Simulation summary

## gas-phase dissociative ionization e⁻ + Ti(OMe)3(OSiMe3) → Ti(OMe)3 + OSiMe3⁺ (rearranged) + 2 e⁻
PBE0-D3(BJ)//ωB97X-D3(BJ) results
remark: not checked against measurements
thermochemical threshold energy at 0 K: 10.70 eV

## gas-phase ion-pair formation e⁻ + Y(NH2)(OEt)2 → Y(OEt)2⁺ + NH2⁻ + e⁻
r2SCAN-D4//ωB97X-D3(BJ) results
remark: not checked against measurements
thermochemical threshold energy at 0 K: 8.63 eV

## gas-phase ion-pair formation e⁻ + InCl2(hmds) → InCl2⁻ + hmds⁺ (rearranged) + e⁻, hmds: bis(trimethylsilyl)amido
PBE0-D3(BJ)//ωB97X-D3(BJ) results
remark: not checked against measurements
thermochemical threshold energy at 0 K: 5.59 eV

## gas-phase dissociative electron attachment e⁻ + BCl3(NMe3) → BCl2(NMe3)⁻ (as loosely held pieces) + Cl
CCSD(T)//ωB97X-D3(BJ) results
remark: not checked against measurements
thermochemical threshold energy at 0 K: 4.82 eV